DFT results

r2SCAN meta-GGA predicts that Co3La4GeC3 [Pm-3n, no. 223] has an incompressibility of 100 GPa. r²SCAN+U predicts that Li10Ni7Co3O20 [C2/m] has an incompressibility of 139 GPa.